orthorhombic Sb2Se3 (Pnma), interstitial P by r2SCAN+rVV10 → d$_{NN}$(P–Se) at q = +3 2.23 Å, d$_{NN}$(P–Se) at q = -1 2.20 Å
OH-terminated m-HfO$_2$(-111) (terminal OH: 2.3 nm⁻², bridging OH: 2.3 nm⁻²), C atom (in C12H30N4W; bonded to 3 H and C; 2.4 Å above the adsorbate-free surface's top heavy atom; one of 3 alike) of reacted W(NtBu)2(NMe2)2 (turned into C12H31N4OW (with OH from the slab, on Hf and O)), 0.57 nm⁻² coverage by PBEsol ΔSCF on r2SCAN+rVV10 geometries (remark: not checked against measurements; other products may be lower) → core-level C 1s binding-energy shift (relative to C bonded to 3 H and C in gaseous W(NtBu)2(NMe2)2) -0.59 eV
RuO$_2$ (ruthenium(IV) oxide) (P4$_2$/mnm), interstitial He diffusion, highest saddle point on the [001] migration path, He adjacent to 4 O and 4 Ru by r²SCAN (remark: run without spin, though r2SCAN would give the crystal moments) → net Bader charge of helium -0.05 e, He Bader volume 4.2 Å^3
wurtzite gallium(III) nitride, $\mathrm{Si_{Ga}}$–$\mathrm{In_{Ga}}$, charge +1, atom: Si with 4 N at 1.76 to 1.79 Å, part of the defect by HSE06 ΔSCF on r2SCAN geometries (remark: such values missed their lab check; the frozen core may make Si's shifts 10 to 20% too large) → Si 2p XPS chemical shift vs. Si on the Ga site (q = +1) -0.05 eV
otherwise hydrogen-terminated Si(001)-2×1 surface, reaction F* + H* → HF(g) (recombinative desorption) at facing atoms of two dimer rows (Si-F and Ge-H), computational cell spanning 2.36 nm^2 by r2SCAN+rVV10 (remark: its k-points omit Γ, so the gap may be too wide) → theoretical gap between the highest occupied and lowest unoccupied levels of the unreacted thin slab (surface states included) 1.97 eV, theoretical E$_{LUMO}$ − E$_{HOMO}$ of the thin slab in the TS configuration (surface states counted) 1.11 eV
amorphous form of HfOF$_2$, ligand transfer F* + Si(CH3)4 → CH3* + SiF(CH3)3, which hands CH3 to a top Hf atom (originally bonded to 6 F), in-plane supercell area: 1.39 nm2 by ωB97M-V//r2SCAN+rVV10 (remark: not checked against measurements; one site of one small amorphous model) → adsorption energy before reaction (negative if bound) -0.85 eV, ΔE$_{rxn}$ (separated reactants → separated products) 0.67 eV, ΔE$_{rxn}$ (separated reactants → adsorbed products, before desorption) -0.08 eV, E$_{des}$ of the gaseous product 0.75 eV
amorphous In-Ga-Zn oxide (In:Ga:Zn = 3:1:1), In atom (bonded to 5 O; 3.88 Å from the defect) at an O vacancy (charge +2; the missing O was bonded to 1 In, 1 Ga and 1 Zn; nearest metals In at 2.1 Å, Ga at 2.1 Å, Zn at 2.4 Å, In at 3.2 Å and Ga at 3.3 Å) by r²SCAN (remark: not checked against measurements; a learned potential made the glass; without the cell's charged background, about 0.2 eV higher per unit of positive charge; with the core hole its sign may differ) → initial-state In 1s core-level shift (CLS) from the mean In binding energy in the defect-free film 0.30 eV, initial-state ΔBE(In 1s) vs. the same atom without the defect 0.05 eV
(101) face of alpha-cristobalite (SiO$_2$) bearing 4.9 NH$_2$ groups per square nanometer, Br atom (no bond to the surface; accepting 2 H bonds from N) of reacted HBr (split into Br (with no bond to the surface) and H (on N)), 0.61 nm⁻² coverage by r2SCAN on r2SCAN+rVV10 geometries (remark: one of several forms of this termination; the surface is metastable, as it has a lower form; other products may be lower) → ground-state QTAIM charge of Br -0.77 e, Bader atomic charge q(Br) in the core-hole final state, hole charge counted 0.06 e, Bader electron gain ΔN of the adsorbate in response to core ionization (overestimates the transferred charge) 0.17
Si (silicon) (Fd-3m), Cr_Si at the 60° perfect dislocation, Burgers vector 1/2⟨110⟩, line along ⟨110⟩, glide plane (111), core structure: glide set, with a 5/7 ring and its core atoms paired along the line, one defect per 15.4 Å of line by r²SCAN → Cr nearest-neighbour distance at the dislocation core (q = 0) 2.43 Å, q_Löwdin(Cr) at the dislocation core, defect charge q = 0 0.72 e, local magnetic moment of Cr at the dislocation core, charge state 0 (Hirshfeld partitioning) 3.50 Bohr magnetons, separation between the most favourable binding site and the centre of the dislocation core in charge state 0 2.4 Å, excess Voronoi volume, in the undecorated dislocation core, of the lowest-energy site for defect charge 0 -0.3 %
antipolar o-Hf$_{0.5}$Zr$_{0.5}$O$_2$ (Pbca) doped with 3.12 cat.% La and with F on 1.56% of the anion sites, fully relaxed, single Zr$_{16}$Hf$_{15}$LaO$_{63}$F SQS by r2SCAN+rVV10 (remark: not checked against measurements) → theoretical energy gap (counting any defect levels) 4.39 eV
C dangling-bond centre (C adatom over second-layer C, three Si neighbours) near the SiO$_2$ interface of polar-face 4H-SiC, 0.5 Å into the amorphous SiO2 from interface 1, the Si face, (0001), of 4H-SiC against SiO2, total charge 0, reaction: C• + HF → C-F + H by RPBE (remark: one path at one site in one model; a route with other bond changes is lower; the released atom ends up bonded, not free; an end point may not be fully relaxed; the climb out of an intermediate well exceeds this barrier; more than one step, with one saddle converged; not checked against measurements) → E$_a$,rev 1.75 eV
the aqueous cleavage of the Mo-N bond of MoO2(OH)-NHMoO2OH (a cluster model of the oxidised surface of a nitride of Mo) by H2O2 (keeping its O-O bond), 3 further explicit waters, etchant at 1 mol/L, a path on which the metal first binds the new group by PBE0-D3(BJ)/SMD//B3LYP-D4 (remark: this method missed its lab check; includes the metal's uptake of water; the metal may hold too few waters; forms with a further bridge, which can be much lower, were left out) → ΔG(separated reactants → product complex) at 25 °C -84.7 kJ mol⁻¹
beta-Ga2O3 (C2/m), F on O's site next to Zn on Ga's site, in its lowest form at each charge by DD-r2SCAN (remark: not checked against measurements) → relaxation volume in charge state +1 with the Fermi level at the valence band maximum 4.6 Å^3, ΔV$_{rel}$ (q = +1, E$_F$ = E$_C$) 11.7 Å^3
antiparallel bilayer of MoS2 sliding from AbA BaB to AbA CbC stacking, stacking notation starts at the bottom, capitals mark anions by rev-vdW-DF2 (remark: not checked against measurements) → interlayer τ$_{max}$ (sliding from AbA BaB) 594 MPa
oxidative attack of aqueous H$_2$O$_2$ on the Si–C bond of the Si(OH)F$_2$-CH$_3$ cluster used to model a low-κ organosilicate, stepwise oxidation mechanism, 3 additional explicit waters, etchant concentration 1 mol/L by ωB97M-V/C-PCM//B3LYP-D4 (remark: this method missed its lab check; probably too high, as this functional overestimates saddles with a long O-O bond) → relative free energy of the second TS (reference: separated reactants), C–O bond forming as the Si–C and O–O bonds break, with transfer of H, 25 °C 147.0 kJ mol⁻¹
substrate-free Hf$_{0.5}$Zr$_{0.5}$O$_2$ film with a thickness of 8 cation layers, cut parallel to the (101) plane of the polar Pca21 crystal, [001] polar axis, Hf and Zr on alternating atomic planes, H$_2$O adsorbed on both surfaces at 3 per 37 Å² each by r2SCAN on r2SCAN+rVV10 geometries (remark: not checked against measurements; it may have no barrier to the lower form; sensitive to the arrangement of H; only metastable) → E$_{vac}$(P+ face) − E$_{vac}$(P− face) -2.56 eV